Hf<sub>2</sub>ZrN (Cmmm), (100) surface, 4.8 Å film by HSE06 hybrid DFT → calculated VBM–CBM gap 0.00 eV
magnesium methanide (Fm-3m) by BEEF-vdW → ΔH<sub>f</sub> 0.21 eV per atom